CaPd3Tl2 (space group P6mm) | DFT (r2SCAN) | ΔHf -0.5 eV/atom
Na2BaUOS4 (space group Pm) | DFT (r2SCAN) | static dielectric constant κ 24
ZrTe (space group P-6m2) | r²SCAN+rVV10 | width of the photon-energy interval showing hyperbolic behaviour 0.00 eV | C* 2 | color coordinate L* 71 | a* (redness/greenness) -1 | b* (yellowness/blueness) 2 | total solar absorptance of a smooth, flat surface 53 %
BaGa3Ge (space group I4mm) | DFT (r2SCAN) | net magnetization 0.0 μB per atom
Sr2ZnO3 (space group Cmc21) | DFT (r2SCAN) | net magnetization 0.0 μB per atom
Ca2WO5 (space group No. 14) | hybrid DFT (HSE06) | theoretical Eg 4.9 eV
K3Zn2F7 (space group I4/mmm) | DFT (r2SCAN) | static dielectric constant κ 8
Hg2Te3O8 (space group No. 15) | HSE06, of the electrons alone, at long wavelengths | birefringence Δn 0.182 | refraction index 1.919
AlB (space group P63/mmc) | DFT (r2SCAN) | smallest unscreened plasma frequency for any polarisation direction 9.39 eV | plasma frequency maximized over polarization directions 10.26 eV | rms Fermi velocity 13.80 10⁵ m/s | product of bulk resistivity and electron mean free path 7.6 10⁻¹⁶ Ω m² | (ρλ)_min (best transport axis) 7.1 10⁻¹⁶ Ω m² | ρ0λ along the worst transport axis 7.8 10⁻¹⁶ Ω m²
HgF (dimercury difluoride) (space group No. 139) | r²SCAN+D4 | ΔHf -1.4 eV/atom; vs measured: formation enthalpy = -485 kJ/mol for Hg2F2 (298 K)
Rb4Au3Br (space group Im-3m) | r²SCAN+rVV10 | net magnetization 0.0 μB per atom
Bi4Si3O12 (space group I-43d) | DFT (r2SCAN) (remark: without LO-TO splitting) | top zone-centre optical mode 984 cm-1
RbY3S4 (space group No. 166) | DFT (r2SCAN) | mass density 4.15 g/cc | energy relative to competing phases 9 meV atom⁻¹ | E_coh per atom 5.32 eV/atom | N(EF) 0.33 per eV per atom
BiBr2F (space group Immm) | vdW-DF-cx | mean atomic volume 30 Å^3/atom
Zr2Si2AsTe (space group No. 129) | DFT (r2SCAN) | phonon contribution to the resistivity at room temperature along the best-conducting axis 17.43 uOhm cm | ratio of the largest to the smallest principal resistivity 12.55 | phonon-limited resistivity at 77 K from the Ziman formula (r2SCAN) 3.03 uOhm cm | phonon-limited temperature coefficient of resistivity α (r2SCAN, 300 K) 0.383 % per K | r2SCAN Drude scattering time τ at room temperature 15.3 fs | intraband plasma energy at the r2SCAN level 3.57 eV
cubic perovskite potassium bismuthate | r²SCAN, from the Fermi surface | directionally averaged Drude plasma energy 2.52 eV